harmonic transition-state theory on optB88-vdW//rev-vdW-DF2 predicts that the reaction MoO2(acac)2* → MoO(acac)2* + O* on Mo(321) precovered with 5.4 Al per nm² (1.67 nm² cell, acac: acetylacetonate) (remark: the same calculation in rev-vdW-DF2 missed its lab check on clean surfaces' barriers; may be too fast, as any rise to the separated fragments isn't counted) has a decadic logarithm of the forward rate coefficient in s⁻¹ at 200 °C of 4.6, a decadic logarithm of the forward rate coefficient in s⁻¹ at 300 °C of 6.4, a decadic logarithm of the forward rate coefficient in s⁻¹ at 400 °C of 7.6 and a log10 of the reactive sticking coefficient at 300 °C of 0.0.

harmonic transition-state theory on rev-vdW-DF2 gives the reaction Ru(C2H5)Cp(CO)2* + O* → Ru(CH3CH)Cp(CO)2* + OH* on Ru(10-11) (remark: this method missed its lab check on barriers; the barrier may be far too high, as the path may not begin at the reactant's lowest pose) a log10(kf/s⁻¹) at 200 °C, per site at unit coverages of -4.5, a log10(kf/s⁻¹) at 300 °C, per site at unit coverages of -1.4 and a log10(kf/s⁻¹) at 400 °C, per site at unit coverages of 0.8.

harmonic transition-state theory on r2SCAN+rVV10//rev-vdW-DF2 gives the reaction Cu(CH3N(CH3)CH2C(CH3)O)(dmap)* → Cu(dmap)* + CH3N(CH3)CH2C(CH3)O* on Al/Cu-terminated θ-CuAl2(101) (dmap: 1-dimethylamino-2-propoxide) (remark: the same calculation in rev-vdW-DF2 missed its lab check on barriers; a bond is so stretched that an adsorbate may be little more than its pieces) a decadic logarithm of the forward rate coefficient in s⁻¹ at 200 °C of 10.0, a decadic logarithm of the forward rate coefficient in s⁻¹ at 300 °C of 10.5 and a decadic logarithm of the forward rate coefficient in s⁻¹ at 400 °C of 10.8.

harmonic transition-state theory on RPBE//rev-vdW-DF2 gives the reaction SiHCl3* → SiHCl2* + Cl* on Ni/Si-terminated NiSi(111) precovered with 0.6 iPr-dad per nm² (1.54 nm² cell, iPr-dad: 1,4-diisopropyl-1,4-diazabutadiene) (remark: the path may rise further; only an estimate, as no saddle converged; the reactant is unbound in this method, so this means little) a decadic logarithm of the forward rate coefficient in s⁻¹ at 200 °C of 6.1, a decadic logarithm of the forward rate coefficient in s⁻¹ at 300 °C of 7.1 and a decadic logarithm of the forward rate coefficient in s⁻¹ at 400 °C of 7.8.